Relaxed structures from a DFT study of these cases:
- tris(cyclopentadienyl)lanthanum adsorbed on amorphous HfO2 with 6.7 OH per nm²
- the reaction O-H* + LaCp3 → O-La(C5H5)2* + CpH (LaCp3 = tris(cyclopentadienyl)lanthanum) on amorphous HfO2 with 6.7 OH per nm²
- the reaction LaCp3 → La(C5H5)2* + C5H5* (LaCp3 = tris(cyclopentadienyl)lanthanum) on amorphous HfO2 with 6.7 OH per nm²

They can include metastable forms and reference structures, such as a clean host or a free molecule. Learned potentials proposed many of the starting structures, and made any amorphous part.

A slab (C10H23Hf28LaO63), relaxed in r2SCAN+rVV10 with the first 49 atoms held:
125
Lattice="11.0452 0 0 -0.3012 10.8186 0 0 0 35" pbc="T T F"
H 3.936 6.808 6
O 4.147 7.473 6.655
H 0.503 1.544 7.021
H 2.618 3.776 7.005
O 1.034 0.885 7.479
O 1.971 3.436 7.627
H 6.892 8.544 7.691
O 1.544 9.102 7.869
O 9.528 8.735 8.066
Hf 3.057 7.979 8.209
H 4.377 10.627 8.22
O 2.018 6.307 8.3
O 4.565 9.685 8.311
O 6.901 8.257 8.61
Hf -0.088 9.996 8.559
O 10.165 4.413 8.75
Hf 2.333 1.742 8.914
O 4.261 1.958 8.916
Hf 1.026 4.792 8.981
H 6.879 6.044 8.958
O 9.872 0.572 9.287
O 6.962 5.309 9.578
O 7.571 2.533 9.751
Hf 8.725 8.243 9.782
O 1.72 0.124 9.932
Hf 5.617 9.168 10.042
O 1.548 3.061 10.13
Hf 8.717 4.309 10.109
O 3.958 7.954 10.117
Hf 5.618 2.347 10.356
O 9.403 6.454 10.389
O 10.53 9.066 10.431
O 5.564 0.263 10.567
Hf 8.797 1.012 10.78
O 7.66 9.826 10.836
O 0.983 5.385 10.872
O 5.046 4.194 10.951
O 6.887 7.56 10.973
O 9.74 2.813 11.216
Hf 6.206 5.764 11.69
O 1.466 8.172 11.661
Hf 0.733 10.249 11.7
Hf -0.152 6.857 11.828
Hf 0.517 3.438 11.92
O 7.726 4.499 11.956
O 4.279 2.079 12.061
O 6.846 1.814 12.203
Hf 3.387 7.977 12.179
O 5.192 9.052 12.168
O 9.967 0.171 12.256
O 0.987 1.492 12.348
O 4.168 6.121 12.342
Hf 5.16 0.301 12.631
O 10.287 5.039 12.599
O 2.786 10.191 12.55
Hf 4.024 3.967 12.82
O 9.412 8.094 12.803
Hf 7.38 8.7 12.751
O 2.061 3.956 13.174
O 6.738 6.9 13.475
O 6.699 10.467 13.493
Hf 7.474 3.146 13.584
O 5.8 4.303 13.593
O 0.444 9.909 13.726
O 0.402 6.855 13.921
Hf 10.782 1.071 13.984
O 8.859 1.741 14.245
O 3.035 8.132 14.246
O -0.059 3.166 14.266
O 4.463 0.092 14.529
Hf 10.216 5.138 14.58
O 8.28 4.716 14.796
Hf 10.143 8.61 14.752
O 7.941 8.773 14.849
Hf 2.249 10.11 14.754
O 3.902 2.823 14.941
H 5.796 4.889 14.953
O 1.577 1.217 15.062
O 6.557 1.899 15.059
O 3.2 5.254 15.068
Hf 7.905 0.158 15.151
Hf 1.895 3.3 15.186
Hf 1.928 6.846 15.329
Hf 7.424 6.702 15.389
O 9.624 10.532 15.381
O 9.472 6.84 15.623
O 0.704 5.093 15.909
O 5.878 5.331 15.869
O 1.002 8.649 15.852
Hf 4.882 1.409 15.996
H 9.245 3.122 16.361
O 3.098 10.773 16.7
O 6.202 10.8 16.692
Hf 4.145 4.751 16.854
O 6.713 7.62 17.012
H 0.193 1.448 17.078
H 6.081 9.905 17.051
O 2.487 3.565 17.155
O 2.746 6.424 17.253
H 2.789 0.071 17.434
C 9.638 2.98 17.358
O 5.16 2.922 17.486
H 6.13 7.141 17.618
C 10.674 2.096 17.733
H 6.071 3.029 17.781
H 2.969 6.978 18.008
La 0.684 4.739 18.323
H 0.89 8.199 18.252
C 9.135 3.593 18.532
O 4.786 5.65 18.547
H 8.35 4.338 18.573
H 9.424 7.36 18.557
C 0.552 7.515 19.019
C 10.808 2.161 19.138
H 5.397 5.232 19.157
C 10.265 7.068 19.172
C 9.851 3.072 19.632
H 0.451 1.578 19.735
C 1.334 6.914 20.03
H 2.392 7.065 20.208
C 10.221 6.211 20.291
H 9.698 3.325 20.671
H 9.338 5.727 20.679
C 0.479 6.101 20.815
H 0.769 5.531 21.688

A slab (C15H29Hf28LaO63), relaxed in r2SCAN+rVV10 with the first 49 atoms held:
136
Lattice="11.0452 0 0 -0.3012 10.8186 0 0 0 35" pbc="T T F"
H 3.936 6.808 6
O 4.146 7.474 6.655
H 0.503 1.544 7.021
H 2.618 3.776 7.006
O 1.034 0.885 7.479
O 1.971 3.436 7.627
H 6.892 8.544 7.691
O 1.544 9.102 7.87
O 9.528 8.735 8.066
Hf 3.057 7.979 8.209
H 4.377 10.627 8.22
O 2.018 6.307 8.3
O 4.565 9.685 8.312
O 6.901 8.256 8.61
Hf -0.088 9.996 8.558
O 10.165 4.413 8.75
Hf 2.333 1.742 8.914
O 4.261 1.958 8.916
Hf 1.026 4.792 8.981
H 6.879 6.044 8.958
O 9.872 0.572 9.287
O 6.962 5.309 9.578
O 7.57 2.533 9.751
Hf 8.725 8.243 9.782
O 1.72 0.124 9.932
Hf 5.617 9.168 10.042
O 1.548 3.061 10.13
Hf 8.717 4.309 10.109
O 3.958 7.954 10.117
Hf 5.618 2.347 10.356
O 9.403 6.454 10.39
O 10.53 9.066 10.431
O 5.564 0.263 10.567
Hf 8.797 1.012 10.78
O 7.66 9.826 10.836
O 0.983 5.385 10.872
O 5.046 4.194 10.951
O 6.887 7.56 10.973
O 9.74 2.813 11.216
Hf 6.206 5.764 11.69
O 1.466 8.172 11.661
Hf 0.732 10.249 11.7
Hf -0.152 6.857 11.828
Hf 0.517 3.438 11.92
O 7.726 4.499 11.956
O 4.279 2.08 12.061
O 6.846 1.814 12.203
Hf 3.387 7.977 12.179
O 5.192 9.052 12.168
O 9.969 0.157 12.232
O 0.981 1.478 12.33
O 4.182 6.11 12.338
O 2.796 10.149 12.534
Hf 5.203 0.301 12.642
O 10.289 5.04 12.587
Hf 4.035 3.999 12.781
O 9.398 8.084 12.808
Hf 7.374 8.732 12.774
O 2.093 3.863 13.166
O 6.745 6.88 13.47
Hf 7.459 3.105 13.625
O 6.681 10.454 13.58
O 5.76 4.262 13.686
O 0.457 9.873 13.708
O 0.406 6.845 13.911
Hf 10.758 1.053 13.962
O 8.833 1.717 14.232
O 10.95 3.152 14.192
O 3.03 8.104 14.251
O 4.349 0.232 14.474
Hf 10.237 5.134 14.569
Hf 10.162 8.573 14.745
Hf 2.232 10.081 14.721
O 8.274 4.703 14.805
O 7.926 8.706 14.894
O 1.554 1.218 15.031
H 5.796 4.91 15.031
O 3.211 5.207 15
O 6.538 1.884 15.128
Hf 1.809 3.28 15.14
O 9.635 10.471 15.24
Hf 7.963 0.172 15.309
O 3.857 2.882 15.311
Hf 7.464 6.644 15.329
Hf 1.926 6.802 15.365
O 9.477 6.803 15.625
O 0.751 5.027 15.813
O 0.984 8.586 15.859
O 5.873 5.372 15.961
Hf 4.89 1.298 16.068
O 5.951 10.53 16.541
Hf 4.112 4.582 16.73
H 5.615 9.635 16.664
O 3.064 10.65 16.679
H 10.024 2.778 17.098
O 3.05 6.456 17.142
O 6.844 7.639 17.086
H 7.37 8.454 17.124
O 2.328 3.506 17.237
C 9.854 1.763 17.442
H 2.443 10.685 17.413
C 8.579 1.135 17.539
H 7.641 1.677 17.598
O 5.115 2.781 17.58
H 1.641 3.975 17.723
C 10.824 0.862 17.877
H 0.845 1.042 17.863
H 8.294 4.373 17.898
H 2.964 6.767 18.048
H 5.937 2.934 18.056
C 8.503 10.648 18.093
C 9.881 10.49 18.277
H 9.512 6.717 18.352
H 7.731 9.983 18.456
H 10.374 9.597 18.639
O 4.584 5.109 18.747
C 8.288 4.923 18.832
H 3.398 8.849 18.757
H 5.656 10.241 19.046
C 8.944 6.15 19.078
H 4.644 4.299 19.263
La 6.202 6.815 19.25
C 4.104 8.734 19.57
C 5.298 9.476 19.72
C 7.666 4.512 20.034
H 7.139 3.58 20.194
C 8.716 6.505 20.426
C 3.984 7.87 20.681
H 3.172 7.182 20.871
H 9.098 7.385 20.925
C 5.922 9.065 20.918
C 7.925 5.49 21.018
H 6.845 9.46 21.319
C 5.11 8.069 21.512
H 7.609 5.453 22.052
H 5.304 7.568 22.45

A slab (C15H29Hf28LaO63), relaxed in r2SCAN+rVV10 with the first 49 atoms held:
136
Lattice="11.0452 0 0 -0.3012 10.8186 0 0 0 35" pbc="T T F"
H 3.936 6.808 6
O 4.147 7.473 6.655
H 0.503 1.544 7.021
H 2.618 3.776 7.005
O 1.034 0.885 7.479
O 1.971 3.436 7.627
H 6.892 8.544 7.691
O 1.544 9.102 7.869
O 9.528 8.735 8.066
Hf 3.057 7.979 8.209
H 4.377 10.627 8.22
O 2.018 6.307 8.3
O 4.565 9.685 8.311
O 6.901 8.257 8.61
Hf -0.088 9.996 8.559
O 10.165 4.413 8.75
Hf 2.333 1.742 8.914
O 4.261 1.958 8.916
Hf 1.026 4.792 8.981
H 6.879 6.044 8.958
O 9.872 0.572 9.287
O 6.962 5.309 9.578
O 7.571 2.533 9.751
Hf 8.725 8.243 9.782
O 1.72 0.124 9.932
Hf 5.617 9.168 10.042
O 1.548 3.061 10.13
Hf 8.717 4.309 10.109
O 3.958 7.954 10.117
Hf 5.618 2.347 10.356
O 9.403 6.454 10.389
O 10.53 9.066 10.431
O 5.564 0.263 10.567
Hf 8.797 1.012 10.78
O 7.66 9.826 10.836
O 0.983 5.385 10.872
O 5.046 4.194 10.951
O 6.887 7.56 10.973
O 9.74 2.813 11.216
Hf 6.206 5.764 11.69
O 1.466 8.172 11.661
Hf 0.733 10.249 11.7
Hf -0.152 6.857 11.828
Hf 0.517 3.438 11.92
O 7.726 4.499 11.956
O 4.279 2.079 12.061
O 6.846 1.814 12.203
Hf 3.387 7.977 12.179
O 5.192 9.052 12.168
O 9.956 0.165 12.262
O 0.98 1.479 12.339
O 4.176 6.115 12.33
O 2.798 10.181 12.546
Hf 5.148 0.298 12.637
O 10.297 5.038 12.594
Hf 7.388 8.704 12.744
Hf 4.023 3.998 12.775
O 9.407 8.096 12.799
O 2.082 3.887 13.159
O 6.753 6.88 13.457
O 6.693 10.459 13.497
Hf 7.481 3.123 13.601
O 5.782 4.261 13.594
O 0.453 9.907 13.729
O 0.394 6.869 13.918
Hf 10.789 1.064 13.991
O -0.072 3.157 14.226
O 3.021 8.117 14.246
O 8.859 1.731 14.265
O 4.436 0.15 14.533
Hf 10.243 5.149 14.579
O 8.283 4.719 14.79
Hf 10.168 8.602 14.757
Hf 2.252 10.092 14.768
H 5.758 4.922 14.858
O 7.927 8.748 14.856
O 3.209 5.219 15.004
O 1.569 1.228 15.067
O 6.556 1.877 15.075
Hf 7.906 0.143 15.151
O 3.896 2.866 15.217
Hf 1.864 3.328 15.16
Hf 7.458 6.668 15.337
Hf 1.934 6.807 15.387
O 9.619 10.518 15.379
O 9.477 6.838 15.622
O 0.76 5.051 15.818
O 5.849 5.375 15.78
O 0.99 8.627 15.859
Hf 4.914 1.365 16.078
O 3.121 10.704 16.707
O 6.237 10.773 16.726
Hf 4.194 4.717 16.786
O 6.676 7.512 17.056
H 6.133 9.902 17.14
O 2.402 3.583 17.228
O 2.964 6.476 17.178
H 5.792 7.137 17.208
H 7.627 3.945 17.383
O 5.076 2.87 17.546
H 2.553 10.722 17.483
H 1.714 4.078 17.689
H 9.917 5.312 17.734
H 8.889 9.327 17.697
H 3.094 6.939 18.027
H 5.698 3.01 18.267
C 8.064 4.214 18.336
O 5.146 5.561 18.394
C 9.273 4.931 18.516
C 8.78 9.098 18.749
H 10.534 7.79 19.132
H 4.556 5.735 19.167
H 6.963 10.247 19.331
La 7.259 6.764 19.395
C 9.652 8.291 19.507
H 2.777 8.402 19.461
C 7.551 3.916 19.618
C 7.763 9.574 19.604
H 6.636 3.392 19.866
C 9.502 5.065 19.901
C 3.454 7.76 20.014
H 2.282 5.873 20.262
H 10.344 5.558 20.362
C 3.181 6.444 20.463
C 4.697 8.154 20.543
H 5.127 9.142 20.47
C 8.436 4.444 20.583
C 9.175 8.266 20.836
C 8.01 9.061 20.896
C 4.257 6.023 21.264
C 5.198 7.078 21.323
H 8.326 4.36 21.655
H 9.636 7.75 21.667
H 4.336 5.073 21.774
H 7.421 9.262 21.78
H 6.037 7.132 22.012
